At the PBEsol0 level, C5H5Br5 (P21/c) (at 8 GPa) shows a calculated band gap of 5.23 eV.
According to r2SCAN meta-GGA, cubic TiRh7 (#225) (-2% biaxial strain in the (110) plane) (remark: doubtful: the k-mesh, or the interpolation on it, may be too coarse) has a density of states within about 0.2 eV of the Fermi level of 0.816 states/eV per atom.
According to PET-OMat-S (machine-learned potential), monoclinic Ba2Ta3O8 (#12) (remark: doubtful: it relaxed to a cell whose proportions differ from the given one's by over 8%; without LO-TO splitting) has a highest zone-center phonon of 583 cm⁻¹.
According to DFT (PBEsol), rhombohedral K5AuBi2 (#166) has a lowest optical phonon at the zone centre (negative if imaginary) of 25.87 cm⁻¹.
According to r2SCAN meta-GGA, tetragonal NaBaAgSnS4 (#82) has a bulk modulus of 40 GPa.
According to DFT (PBEsol), trigonal MoTiGaC (#164) has an elastic constant C33 of 305.0 GPa, an elastic constant C44 of 140.8 GPa, a Poisson's ratio (Hill average) of 0.223, a longitudinal speed of sound in a polycrystal of 6.941 km/s, a transverse speed of sound in a polycrystal of 4.143 km/s and an elastic Debye temperature of 578.8 K.
According to r2SCAN meta-GGA, rhombohedral LiCa2AgCl6 (#146) (at 0.5 GPa) has a median energy of the optical transitions of 9.758 eV.
According to DFT (PBEsol), orthorhombic InS (#58) (-1.5% uniaxial strain along [100]) (remark: doubtful: it relaxed to a cell whose proportions differ from the given one's by over 8%) has a hole mass (harmonic mean over directions) of 0.296 m_e, an energy relative to the unstrained cell of 0.348 meV/atom and a uniaxial stress, positive in tension of -0.234 GPa.
At the HSEsol level, a sheet of ordered Hf0.5Zr0.5STe (+1% uniaxial strain in its plane, at right angles to a shortest lattice vector) shows a work function of 5.07 eV.
According to BEEF-vdW, tetragonal Pt2Pd3Cu (#123) (remark: doubtful: it includes the strain energy of another functional's geometry) has a formation energy of -0.03 eV per atom.
According to DFT (PBEsol), rhombohedral Li2KAsI6 (#148) has a shear modulus (Hill average) of 6.29 GPa, a Young's modulus (Hill average) of 15.77 GPa, an elastic constant C11 of 28.62 GPa, an elastic constant C12 of 8.57 GPa and an elastic constant C13 of 4.65 GPa.
At the r2SCAN meta-GGA level, monoclinic V4Pd5Pt3 (#5) (+3% biaxial strain in the (001) plane) (remark: doubtful) shows an energy relative to the unstrained cell of 18.65 meV/atom.